Computed values

formula & space group & case & method & remark & result \\
\hline
ZnP2S6 & No. 15 & at a temperature of 600 K & r2SCAN & - & lattice thermal conductivity κ_L 1.4 W m⁻¹ K⁻¹; lattice thermal conductivity κ_l in the absence of isotopic disorder 1.4 W m⁻¹ K⁻¹; lattice contribution to the thermal conductivity with 100 nm grains 1.1 W m⁻¹ K⁻¹; thermal diffusivity of the lattice 0.76 mm²/s; heat capacity at constant volume (C_v) 1.79 MJ/(m³ K); mode-heat-capacity-weighted average anharmonic linewidth as a percentage of frequency 5.6 \\
Ba2Mg2P3 & No. 12 & at a temperature of 600 K & r²SCAN+rVV10 & - & phononic part of the thermal conductivity for heat flow along the crystallographic a axis 1.3 W m⁻¹ K⁻¹; lattice thermal conductivity along [010] 2.0 W m⁻¹ K⁻¹; κ_L along c 1.3 W m⁻¹ K⁻¹ \\
BaPdPtO6 & No. 149 & at a temperature of 300 K & r2SCAN & - & lattice thermal conductivity κ_L 5.9 W m⁻¹ K⁻¹; lattice thermal conductivity κ_l in the absence of isotopic disorder 6.0 W m⁻¹ K⁻¹; lattice contribution to the thermal conductivity with 100 nm grains 4.6 W m⁻¹ K⁻¹; thermal diffusivity of the lattice 2.8 mm²/s; heat capacity at constant volume (C_v) 2.09 MJ/(m³ K); mode-heat-capacity-weighted average anharmonic linewidth as a percentage of frequency 1.1 \\
Mg3Se2S & No. 71 & at a temperature of 300 K & r2SCAN & - & lattice thermal conductivity κ_L 5.8 W m⁻¹ K⁻¹; lattice thermal conductivity κ_l in the absence of isotopic disorder 5.9 W m⁻¹ K⁻¹; lattice contribution to the thermal conductivity with 100 nm grains 3.1 W m⁻¹ K⁻¹; thermal diffusivity of the lattice 2.9 mm²/s; heat capacity at constant volume (C_v) 1.97 MJ/(m³ K); mode-heat-capacity-weighted average anharmonic linewidth as a percentage of frequency 3.0 \\
CuMn2(PO4)2 & No. 2 & at a temperature of 600 K & r²SCAN+U & - & phononic part of the thermal conductivity for heat flow along the crystallographic a axis 3.9 W m⁻¹ K⁻¹; lattice thermal conductivity along [010] 3.5 W m⁻¹ K⁻¹; κ_L along c 3.2 W m⁻¹ K⁻¹ \\
YRhF6 & No. 148 & at a temperature of 600 K & r2SCAN & - & phononic part of the thermal conductivity for heat flow along the crystallographic a axis 1.3 W m⁻¹ K⁻¹; lattice thermal conductivity along [010] 1.3 W m⁻¹ K⁻¹; κ_L along c 2.0 W m⁻¹ K⁻¹ \\
PtGeS4 & C2/m & at 300 K & r²SCAN+rVV10 & - & lattice thermal conductivity κ_L 23 W m⁻¹ K⁻¹; lattice thermal conductivity κ_l in the absence of isotopic disorder 24 W m⁻¹ K⁻¹; lattice contribution to the thermal conductivity with 100 nm grains 11 W m⁻¹ K⁻¹; thermal diffusivity of the lattice 12 mm²/s; heat capacity at constant volume (C_v) 1.87 MJ/(m³ K); mode-heat-capacity-weighted average anharmonic linewidth as a percentage of frequency 0.72 \\
Mn3Pd5 & No. 65 & at a temperature of 600 K & r2SCAN & metallic, and in good metals electrons carry most of the heat; by PBEsol, their part is 81 W/(m K) at 300 K; the lattice part leaves out scattering by electrons, so may be too high & phononic part of the thermal conductivity for heat flow along the crystallographic a axis 2.7 W m⁻¹ K⁻¹; lattice thermal conductivity along [010] 2.7 W m⁻¹ K⁻¹; κ_L along c 2.5 W m⁻¹ K⁻¹ \\
PrZr2F11 & No. 72 & at a temperature of 300 K & r2SCAN & - & phononic part of the thermal conductivity for heat flow along the crystallographic a axis 1.4 W m⁻¹ K⁻¹; lattice thermal conductivity along [010] 1.4 W m⁻¹ K⁻¹; κ_L along c 0.83 W m⁻¹ K⁻¹ \\
MgSnAsP & I212121 & at 600 K & r²SCAN+rVV10 & - & lattice thermal conductivity κ_L 5.7 W m⁻¹ K⁻¹; lattice thermal conductivity κ_l in the absence of isotopic disorder 5.8 W m⁻¹ K⁻¹; lattice contribution to the thermal conductivity with 100 nm grains 3.0 W m⁻¹ K⁻¹; thermal diffusivity of the lattice 3.7 mm²/s; heat capacity at constant volume (C_v) 1.55 MJ/(m³ K); mode-heat-capacity-weighted average anharmonic linewidth as a percentage of frequency 2.0 \\
PtN2 (platinum pernitride) & No. 205 & at a temperature of 300 K & r2SCAN & - & lattice thermal conductivity κ_L 280 W m⁻¹ K⁻¹; lattice thermal conductivity κ_l in the absence of isotopic disorder 300 W m⁻¹ K⁻¹; lattice contribution to the thermal conductivity with 100 nm grains 52 W m⁻¹ K⁻¹; thermal diffusivity of the lattice 110 mm²/s; heat capacity at constant volume (C_v) 2.62 MJ/(m³ K); mode-heat-capacity-weighted average anharmonic linewidth as a percentage of frequency 0.21 \\
MgHfN2 & I41/amd & at 600 K & r2SCAN & - & phononic part of the thermal conductivity for heat flow along the crystallographic a axis 6.9 W m⁻¹ K⁻¹; lattice thermal conductivity along [010] 6.9 W m⁻¹ K⁻¹; κ_L along c 6.3 W m⁻¹ K⁻¹ \\
Y5AgSe8 & No. 216 & at a temperature of 300 K & r²SCAN+rVV10 & - & lattice thermal conductivity κ_L 1.7 W m⁻¹ K⁻¹; lattice thermal conductivity κ_l in the absence of isotopic disorder 1.7 W m⁻¹ K⁻¹; lattice contribution to the thermal conductivity with 100 nm grains 1.1 W m⁻¹ K⁻¹; thermal diffusivity of the lattice 1.2 mm²/s; heat capacity at constant volume (C_v) 1.37 MJ/(m³ K); mode-heat-capacity-weighted average anharmonic linewidth as a percentage of frequency 2.3 \\
La2Te4O11 & No. 15 & at a temperature of 600 K & r2SCAN & - & phononic part of the thermal conductivity for heat flow along the crystallographic a axis 1.3 W m⁻¹ K⁻¹; lattice thermal conductivity along [010] 0.98 W m⁻¹ K⁻¹; κ_L along c 1.1 W m⁻¹ K⁻¹ \\
Ca6PtO8 & No. 225 & at a temperature of 300 K & r2SCAN & - & lattice thermal conductivity κ_L 12 W m⁻¹ K⁻¹; lattice thermal conductivity κ_l in the absence of isotopic disorder 12 W m⁻¹ K⁻¹; lattice contribution to the thermal conductivity with 100 nm grains 6.7 W m⁻¹ K⁻¹; thermal diffusivity of the lattice 5.0 mm²/s; heat capacity at constant volume (C_v) 2.40 MJ/(m³ K); mode-heat-capacity-weighted average anharmonic linewidth as a percentage of frequency 1.3 \\
InS (indium monosulfide) & No. 58 & at a temperature of 300 K & r2SCAN & - & lattice thermal conductivity κ_L 6.1 W m⁻¹ K⁻¹; lattice thermal conductivity κ_l in the absence of isotopic disorder 6.1 W m⁻¹ K⁻¹; lattice contribution to the thermal conductivity with 100 nm grains 3.3 W m⁻¹ K⁻¹; thermal diffusivity of the lattice 4.0 mm²/s; heat capacity at constant volume (C_v) 1.55 MJ/(m³ K); mode-heat-capacity-weighted average anharmonic linewidth as a percentage of frequency 1.7 \\